First-principles data

PBEsol+DMFT at 600 K, paramagnetic run on SrCoF4 [I41/a], double counting: following, kelvin: 600 finished: PM-phase electronic gap within DMFT = 7.5 eV, largest long-lived local moment along one axis in paramagnetic DMFT = 2.9 μ_B, largest unscreened (instantaneous) local moment along one axis within DMFT = 2.95 μ_B
PBEsol+DMFT at 600 K, paramagnetic run on serpentine Co3Si2O5(OH)4 [P31m], double counting: following, kelvin: 600 finished: PM-phase electronic gap within DMFT = 3.8 eV, largest long-lived local moment along one axis in paramagnetic DMFT = 2.9 μ_B, largest unscreened (instantaneous) local moment along one axis within DMFT = 2.90 μ_B